Simulation summary

tetragonal GeSi4 (space group I-4m2), at a pressure of 1.5 GPa
functional: DFT (r2SCAN)
lowest Γ-point phonon frequency excluding acoustic modes (imaginary reported as negative): 88.94 cm^-1

Sc2YAl2N5 (space group R3m)
functional: PET-OMAD-S (machine-learned potential)
lowest Γ-point phonon frequency excluding acoustic modes (imaginary reported as negative): 111.0 cm^-1
isotropic average of the lattice thermal conductivity tensor at 300 K: 7.939 W m-1 K-1
phonon thermal conductivity κph in the plane normal to c at 300 K: 8.423 W m-1 K-1
lattice thermal conductivity κL along c at 300 K: 6.970 W m-1 K-1
orientation-averaged phonon thermal conductivity at 300 K for isotopically pure material: 7.940 W m-1 K-1

BeCd2ZnSe4 (space group R3m)
functional: DFT (r2SCAN)
lowest Γ-point phonon frequency excluding acoustic modes (imaginary reported as negative): 27.11 cm^-1
isotropic average of the lattice thermal conductivity tensor at 300 K: 3.077 W m-1 K-1
phonon thermal conductivity κph in the plane normal to c at 300 K: 3.637 W m-1 K-1
orientation-averaged phonon thermal conductivity at 300 K for isotopically pure material: 3.147 W m-1 K-1

tetragonal B3N2P (space group I-4m2), +4.5% [100] uniaxial strain, lateral dimensions fixed
functional: DFT (PBEsol)
lowest Γ-point phonon frequency excluding acoustic modes (imaginary reported as negative): 336.5 cm^-1

monoclinic Y2H2SeS3 (space group Pm), uniaxial strain ε = +0.75% along [010]
functional: PET-OMat-S+D3(BJ) (machine-learned potential)
lowest Γ-point phonon frequency excluding acoustic modes (imaginary reported as negative): 52.29 cm^-1

trigonal HfPtS4 (space group P-3m1), +2% biaxial (0001) strain at constant perpendicular cell length
functional: r2SCAN+D3(BJ)
lowest Γ-point phonon frequency excluding acoustic modes (imaginary reported as negative): 24.64 cm^-1

orthorhombic zinc silicon nitride (space group Pna2_1)
functional: r2SCAN+D3(BJ)
lowest Γ-point phonon frequency excluding acoustic modes (imaginary reported as negative): 146.1 cm^-1
mean high-frequency relative permittivity: 4.777
n_avg (long-wavelength limit, mean over directions): 2.186
observed: ZnSiN2 (Pna21): refractive index = 2.205 (film, at 676.4 nm, along c, TE max guided mode, assumed to be n_z)

orthorhombic BiSbS2F2 (space group Pmn2_1)
functional: HSE06+D3(BJ)
lowest Γ-point phonon frequency excluding acoustic modes (imaginary reported as negative): -117.1 cm^-1